{"formula": "Nb3 Si8 Ti1", "sg": "#8", "xc": "DFT-r2SCAN", "mean distance from Nb to its 10 nearest neighbours [Å]": 2.705, "mean distance from Ti to its 10 nearest neighbours [Å]": 2.677}